Task: estimate the r²SCAN result for NiRhZnGa (space group Pmmm).
Answer: Ni 3d orbital occupancy per atom 9.0, Ni 3d-band center vs. E_F (occupied states) -1.81 eV, Rh 4d orbital occupancy per atom 8.6, Rh 4d-band center vs. E_F (occupied states) -2.89 eV, Zn 3d orbital occupancy per atom 10 and Zn 3d-band center vs. E_F (occupied states) -7.50 eV

Q: What does r2SCAN+rVV10 give for AlCrSe3 (space group P21/m, monoclinic)?
A: The Al 3p orbital occupancy per atom is 1.7, the Cr 3d orbital occupancy per atom is 4.7, the barycentre of the filled part of the Cr 3d band referenced to the valence band edge E_v is -2.00 eV, the Se 4p orbital occupancy per atom is 4.6 and the barycentre of the filled part of the Se 4p band referenced to the valence band edge E_v is -2.58 eV.

Q: What does r²SCAN give for HfP2S6 (space group P42/m)?
A: The Hf 5d orbital occupancy per atom is 2.6, the P 3p orbital occupancy per atom is 2.9, the S 3p orbital occupancy per atom is 4.5 and the barycentre of the filled part of the S 3p band referenced to the valence band edge E_v is -2.56 eV.

Task: estimate the r²SCAN result for Ba4PbF10 (space group I4/mmm, tetragonal).
Answer: F 2p orbital occupancy per atom 5.8 and barycentre of the filled part of the F 2p band referenced to the valence band edge E_v -1.97 eV

Q: What does r²SCAN give for Rb3Li2GaMo4O16 (space group I-42d)?
A: The Mo 4d orbital occupancy per atom is 3.4, the barycentre of the filled part of the Mo 4d band referenced to the valence band edge E_v is -3.24 eV, the O 2p orbital occupancy per atom is 4.8 and the barycentre of the filled part of the O 2p band referenced to the valence band edge E_v is -1.62 eV.

Q: What does r2SCAN+U give for K2TlNpCl6 (space group P21/c, monoclinic)?
A: The K 3p orbital occupancy per atom is 6.0, the barycentre of the filled part of the K 3p band referenced to the valence band edge E_v is -13.47 eV, the Tl 6s orbital occupancy per atom is 1.9, the barycentre of the filled part of the Tl 6s band referenced to the valence band edge E_v is -4.34 eV, the Tl 6p orbital occupancy per atom is 0.7 and the Np 6d orbital occupancy per atom is 1.7.

Task: estimate the r²SCAN result for Y2GaSi (space group Amm2, orthorhombic).
Answer: Si 3p orbital occupancy per atom 3.0 and Si 3p-band center vs. E_F (occupied states) -2.51 eV

Task: estimate the r²SCAN result for LaAgZn3 (space group Cmcm, orthorhombic).
Answer: La 5d orbital occupancy per atom 2.7, La 5d-band center vs. E_F (occupied states) -1.82 eV, La 4f orbital occupancy per atom 0.2, La 4f-band center vs. E_F (occupied states) -1.39 eV, Ag 4d orbital occupancy per atom 9.8 and Ag 4d-band center vs. E_F (occupied states) -5.10 eV